We ran DFT-HSE06 on a defect pair of an iron-on-gallium substitution and a sulfur-on-nitrogen substitution in Ga1 N1 (charge +1, spin 5/2, about C3v symmetry, nucleus: Fe with 3 N at 1.93 Å and 1 S at 2.29 Å, part of the defect and with the most spin) (remark: transition-metal guests' couplings missed their lab check; the orbital term is left out, and may be large) and found that its isotropic ⁵⁷Fe hyperfine coupling a is -8.68 MHz and its axial ⁵⁷Fe hyperfine coupling b (A∥ = a + 2b) is -0.20 MHz.